## wurtzite AlN [#186], Mn incorporated on the Al sublattice (Mn_Al), charge -1, spin 5/2, about C3v symmetry, nucleus: Al with 4 N at 1.84 to 1.91 Å, 3.12 Å from the atom with the most spin, mean of 6 alike
HSE06 hybrid DFT results
remark: the isotropic part lacks core polarization
²⁷Al principal hyperfine constant Aii (smallest in magnitude): 1.98 MHz
principal ²⁷Al hyperfine coupling of second-largest magnitude: 2.27 MHz
aluminum-27 A-tensor principal value with the largest magnitude: 3.91 MHz